First-principles data

## Rb2CuAuI2Br4 (space group Fmmm, #69)
GGA-PBEsol results
harmonic average of the effective mass of holes over crystal directions: 0.237 m_e

## PtAu7 (space group Fm-3m), neutral Au-on-Pt antisite, 32-atom cell, Au-rich
GAM results
remark: doubtful: it includes the strain energy of another functional's geometry
defect formation energy: 0.41 eV

## Ta5WAl2C4 (space group P-3m1, #164), neutral native Ta interstitial, supercell size: 48 atoms, reference: pure elements
N12 results
remark: doubtful: it includes the strain energy of another functional's geometry
defect formation energy: 2.58 eV

## Mg4FeRh5 (space group P4/mmm, #123), Rh-site Pt (site 2 of 3), doped with 10% platinum
GGA-PBEsol results
D(E) averaged from about 0.4 eV below to about 0.4 eV above EF: 0.655 states/eV per atom
spin polarization ratio near the Fermi energy: -8.56 %
cell spin magnetic moment: 8.61 Bohr magnetons
highest spin moment of any atom: 3.252 Bohr magnetons

## MgSc4Al5 (space group P4/mmm)
MVS results
calculated bandgap: 0.00 eV

## (11-20)-oriented Rb3Na2AuSb2 surface (space group R-3m, #166), 11.5 Å thick
HSE results
remark: doubtful: it includes the strain energy of another functional's geometry
γ_surf: 0.30 J/m2

## Co2CuAl3 (space group P4/mmm, #123)
MACE-MPA-0 (machine-learned potential) results
enthalpy of formation: -0.48 eV atom⁻¹

## ordered Zr0.75Ti0.25S2 (space group R-3m, #166)
HSE12s results
calculated bandgap: 1.40 eV

## (110)-oriented LaScAl2 surface (space group P4/mmm, #123), 10.0 Å thick
DFT-LDA results
D(E) averaged from about 0.2 eV below to about 0.2 eV above EF: 0.731 states/eV per atom

## In2Al2AsSb3 (space group P1), neutral As interstitial, 32-atom cell, from the pure elements
r2SCAN+D4 results
remark: doubtful: it includes the strain energy of another functional's geometry
defect formation energy: 1.81 eV

## Nb8Ir (space group Fmmm, #69)
r2SCAN+SOC results
remark: doubtful: it includes the strain energy of another functional's geometry
enthalpy of formation: -0.21 eV atom⁻¹

## ScVFe2 (space group P4/mmm, #123)
r²SCAN results
remark: doubtful
average Fermi velocity: 1.922 10⁵ m/s